First-principles data

Calculations on LiCoAl2 (Fm-3m) with HSE06 yield a computed band gap of 0.00 eV.

Calculations on Ir2Mo3O12 (Ia-3d) with r²SCAN+U yield a volume of 15.5 Å³/atom.

With r²SCAN, we obtain for the (11-20) face of BaGe3O9Zr (P-6c2) an ionization energy of 7.01 eV.

Calculations on Sr2YRuO6 (P21/c) with r²SCAN yield a volume of 13.7 Å³/atom.

With r²SCAN, we obtain for Au2MoO4 (P4/nbm) a bulk modulus of 64 GPa.

With r²SCAN, we obtain for Ca2O4Zr (Pbam) a formation energy of -3.49 eV/atom.

Calculations on V2Mo2O7 (P-1) with r²SCAN yield a formation energy of -2.32 eV/atom.

Calculations on V2W3Sn (I4/mmm) with r²SCAN yield a largest atomic moment of 0.53 μB, a magnetisation of 0.00 T, a size of the spin polarisation at Fermi level of 0.00 % and a lead of parallel spins over the best other order of -4 meV per magnetic atom.

Calculations on Sr7Bi2Sn23O32 (P1) with HSE06 yield a net magnetic moment of 0.00 μB/atom.

Calculations on CuO3ScZn (R3m) with HSE06 yield a computed band gap of 2.93 eV.

With r²SCAN, we obtain for Fe8AuB8 (Pmmn) (remark: the magnetic order is undecided) a net magnetic moment of 0.91 μB/atom.

With r²SCAN, we obtain for C8CsNb16P4Se8 (P-6m2) a density of 5.98 g/cm³, an energy above competing phases of -9 meV/atom, a cohesive energy of 6.31 eV/atom and a states at Fermi level of 0.26 per eV per atom.

With r²SCAN, we obtain for CuEr2KS4 (Cmcm) (remark: 4f moments left out) a net magnetic moment of 0.00 μB/atom.

Calculations on Cu2Ti5O11 (C2/m) with r²SCAN+U yield a shear modulus of 37 GPa and a Young's modulus of 102 GPa.

Calculations on BaCu3MnN3 (P-6m2) with r²SCAN yield a largest atomic moment of 1.92 μB, a magnetisation of 0.00 T, a size of the spin polarisation at Fermi level of 0.00 % and a lead of parallel spins over the best other order of -128 meV per magnetic atom.

Calculations on the (101) surface of EuSc22HfTe12Se24 (Pmm2) with r²SCAN+rVV10 yield a surface energy of 0.57 J/m2.

Calculations on CdOZr2 (P63/mmc) with r²SCAN yield a bulk modulus of 125 GPa.

Calculations on Al3NZr3 (Fd-3m) with r²SCAN yield a shear modulus of 94 GPa and a Young's modulus of 232 GPa.

Calculations on the (10-10) face of Ni5Pa (P6/mmm) with r²SCAN yield a surface energy of 2.30 J/m2.

With r²SCAN+rVV10, we obtain for TlSnNb2S4 (P-6m2) a net magnetic moment of 0.00 μB/atom.

Calculations on the (111) surface of Pd6PbTe (Fm-3m) with r²SCAN (remark: on the Pd3Pb side of (111), next to Pd) yield a barrier to splitting adsorbed H2S in r2SCAN of 0.21 eV, a transition-state energy for splitting H2S in r2SCAN of -0.3 eV and an energy of H2S's fragments side by side in r2SCAN of -1.12 eV.

With HSE06, we obtain for AsCu2LiSe4 (I-4) a computed least direct gap of 1.03 eV, a computed band gap with spin-orbit coupling of 0.83 eV, a density of 4.92 g/cm³ and an energy above competing phases of 13 meV/atom.

With r²SCAN+rVV10, we obtain for Bi2SbSe4 (C2/m) a net magnetic moment of 0.00 μB/atom.

Calculations on a hydrogen interstitial defect (H_i) in S3Sb4Se3 (P21/m) with the study of a defect (r²SCAN+rVV10, against HSE06's band edges) yield a defect's formation energy in mid-gap, under the growth that favours it of 0.79 eV.